With rigid-ion Morse (force field), we obtain for monoclinic MgO$_{3}$Zn$_{2}$ (space group Cm, no. 8) (+2% biaxial strain in (001), no Poisson relaxation) an energy relative to the unstrained cell of 9.077 meV/atom and a mean in-plane stress, positive in tension of 5.895 GPa.

With GFN1-xTB (tight binding), we obtain for CuPt-type In$_{0.5}$Ga$_{0.5}$P (ε_[0001] = +1.5%, uniaxial) an energy relative to the unstrained cell of 1.894 meV/atom and a uniaxial stress, positive in tension of 1.680 GPa.

With hybrid DFT (HSE06), we obtain for Ti2Si3C5 (space group P3m1) (-1% uniaxial strain along [0001]) (remark: doubtful: it includes the strain energy of another functional's geometry) an energy relative to the unstrained cell of 0.899 meV/atom.

Calculations on wurtzite InP (biaxial ε$_{∥}$ = -3%, (11$\bar{2}$0) plane) with Vashishta (force field) yield an energy relative to the unstrained cell of 15.01 meV/atom and a mean in-plane stress, positive in tension of -2.934 GPa.

Calculations on a sheet of PTeAsSe2 (+6% uniaxial strain in its plane, at right angles to a shortest lattice vector) with DFT-PBE yield an energy relative to the unstrained cell of 4.888 meV/atom and a uniaxial stress, positive in tension of 0.568 N/m.

With PBEsol+U, we obtain for trigonal ordered Mg$_{0.5}$Zn$_{0.5}$Se (space group P3m1, no. 156) (ε_[1$\bar{1}$00] = +1%, uniaxial) an energy relative to the unstrained cell of 0.423 meV/atom and a uniaxial stress, positive in tension of 0.555 GPa.

Calculations on hexagonal Ag$_{3}$Co (space group P$\bar{6}$m2, no. 187) (biaxial ε$_{∥}$ = +1%, (0001) plane) with DFT-PBE (remark: doubtful) yield an energy relative to the unstrained cell of 1.807 meV/atom.

With DFT-PBEsol, we obtain for monoclinic GeHf$_{2}$O$_{8}$Ti (space group Cm, no. 8) (+1% biaxial strain in (001), no Poisson relaxation) an energy relative to the unstrained cell of 2.900 meV/atom and a mean in-plane stress, positive in tension of 3.795 GPa.

With DFT-PBE, we obtain for trigonal ordered CdS$_{0.5}$Se$_{0.5}$ (space group P3m1, no. 156) (-3.6% biaxial strain in (0001), no Poisson relaxation) an energy relative to the unstrained cell of 29.00 meV/atom and a mean in-plane stress, positive in tension of -4.660 GPa.

With MACE-MPA-0 (machine-learned potential), we obtain for hexagonal C$_{2}$TaV (space group P$\bar{6}$, no. 174) (biaxial ε$_{∥}$ = +1.2%, (11$\bar{2}$0) plane) an energy relative to the unstrained cell of 2.154 meV/atom and a mean in-plane stress, positive in tension of 2.451 GPa.

Calculations on trigonal ordered GaP$_{0.5}$As$_{0.5}$ (space group P3m1, no. 156) (biaxial ε$_{∥}$ = -1.5%, (0001) plane) with PET-OMAD-S (machine-learned potential) yield an energy relative to the unstrained cell of 5.336 meV/atom and a mean in-plane stress, positive in tension of -2.713 GPa.

Calculations on tetragonal In$_{3}$P$_{2}$Sb (space group I$\bar{4}$m2, no. 119) (biaxial ε$_{∥}$ = -0.5%, (110) plane) with DFT (r2SCAN) yield an energy relative to the unstrained cell of 0.370 meV/atom and a mean in-plane stress, positive in tension of -0.415 GPa.